Calculated properties

Sr2Cu2In (Immm), (001) surface by r²SCAN → WF 2.15 eV
PdSmGe(210) surface (Pnma) by r²SCAN → WF 3.74 eV
Sc₆CP₂(102̄) surface (P2₁/c) by GGA-PBEsol → WF 3.22 eV
Hf2TcIr (Fm-3m), (110) surface by r²SCAN → WF 4.47 eV
W₂SrO₆(101) surface (Pnma) by r²SCAN → WF 2.23 eV
Pd₃Ca₂(112) surface (Immm) by r2SCAN+rVV10 → WF 3.56 eV
MnTi₃(311) surface (Fm3̄m) by r²SCAN → WF 3.48 eV
TaDyN₂(014) surface (Pnma) by r²SCAN → WF 3.50 eV
AgSn4 (Ccce), (111) surface by r²SCAN → WF 4.25 eV
ZrHf₃N₂(100) surface (C2/m) by r²SCAN → WF 4.64 eV
Fe₆Ge₂Si(303̄2) surface (P6̄2m) by r²SCAN → WF 4.38 eV
AlAuCu₄(310) surface (C2/m) by r²SCAN → WF 4.89 eV
InSc(101) surface (P4/mmm) by r²SCAN → WF 4.05 eV
Ga₂Pt₅Fe(311) surface (Cmmm) by r²SCAN → WF 4.89 eV
Zr3P (P42/n), (100) surface by r²SCAN → WF 3.34 eV
AlAg₃Mg(114̄) surface (P2₁/c) by r²SCAN → WF 4.16 eV